Simulation summary

crystal, space group, method, result
K2FeP2O7, No. 113, r2SCAN+U, electron mass (in the ab plane) 44 m_e
YSc2Cu3, No. 123, r²SCAN, interband ε2 (0.5 eV) 84; interband ε2 (0.75 eV) 50; interband ε2 (1 eV) 20; interband ε2 (1.25 eV) 11; interband ε2 (1.5 eV) 7.4; interband ε2 (2 eV) 6.8